Ba2Mn2Zn2As2Te3 (space group I-4m2); HSE; largest atom-resolved magnetic moment 4.27 Bohr magnetons; magnetization 0.00 T; min(E_non-FM) − E_FM -298 meV per magnetic atom
Sc2Pd4GaGe (space group P4/mmm, #123); r²SCAN; net magnetization 0.00 Bohr magnetons per atom